DFT results

At the GGA-PBEsol level, the band of the Hf-Cl stretch of Cl bonded to Hf (the lower in wavenumber of 2 such; one mode per cell) at the reacting site after the step Ta-O-H* + HfCl4 → Ta-O-HfCl3* + HCl (earlier: TaCl5 binds at O-H and loses Cl as HCl, then H2O replaces the grafted group's Cl with OH, releasing HCl (four times)) on α-cristobalite SiO2(101) with 4.9 single silanols per nm² (1.6 nm² cell) (remark: the product may have lower forms) shows a mean length of the stretching bonds of 2.422 Å. At the r²SCAN+rVV10 level, the band of the antisymmetric N-C stretch of CH3 bonded to N (mixed with the rock of CH3 bonded to N; one mode per cell) at the reacting site before the step NMe2* + H* → HNMe2 (earlier: HNMe2 dissociates at a bond to H) on uncovered (110) face of molybdenum (computational cell 1.1 nm² in area) shows a mean length of the stretching bonds of 1.469 Å, a Cartesian force constant between the bond's two atoms (along the bond) of 17.6 eV/Å² and a share of the named motion in the band of 61 %. According to r²SCAN+rVV10, the band of the C-H stretch of CH3 bonded to N (the higher in wavenumber of 2 such; one mode per cell) at the reacting site after the step SiMe3(NMe2) → SiMe3* + NMe2* on O/Ru(0001) at θ = 1/4 ML, hcp hollow sites, (2×2) (computational cell 1.0 nm² in area) (remark: the product may have lower forms) has a mean length of the stretching bonds of 1.099 Å and a Cartesian force constant between the bond's two atoms (along the bond) of 28.4 eV/Å². According to GGA-PBEsol, the band of the Si-O stretch of OH bonded to Si (4 modes per cell) at the reacting site after the step O-H* + SiMe3(NMe2) → O-SiMe3* + HNMe2 on Si(111), with one OH on each top Si atom (1.2 nm² cell) (remark: an idealized termination; the product may have lower forms) has a mean length of the stretching bonds of 1.684 Å. According to r²SCAN+rVV10, the band of the Hf-Cl stretch of Cl bonded to Hf (mixed with the antisymmetric Hf-O stretch of OH bonded to two Hf; Hf-O stretch of OH bonded to two Hf; 2 modes per cell) at the reacting site before the step O-H* + O-HfCl3* → (O)2HfCl2* + HCl (earlier: HfCl4 binds at O-H and loses Cl as HCl) on HfO$_{2}$ (amorphous, surface OH: 6.7 nm⁻²) (computational cell 1.2 nm² in area) (remark: one small patch, and a learned potential made the glass) has a mean length of the stretching bonds of 2.351 Å and a Cartesian force constant between the bond's two atoms (along the bond) of 13.4 eV/Å². At the rev-vdW-DF2 level, the band of the antisymmetric N-H stretch of weakly hydrogen-bonded NH2 bonded to Hf and Si (one mode per cell) at the reacting site before the step N-H* + N-HfCl3* → (N)2HfCl2* + HCl (earlier: HfCl4 binds at N-H and loses Cl as HCl) on β-Si3N4(0001) with 6.0 NH2 and 6.0 NH per nm² (1.5 nm² cell) shows a mean length of the stretching bonds of 1.023 Å.